At the GGA-PBEsol level, hexagonal Hf2Zr3Ga (space group P-6m2, hexagonal) shows a ΔHf of -0.11 eV/atom.
According to GGA-PBEsol, rhombohedral Sr2NCl (space group R-3m, rhombohedral) (+2% (0001) biaxial strain, out-of-plane dimension fixed) (remark: without LO-TO splitting) has a top zone-centre optical mode of 367 1/cm.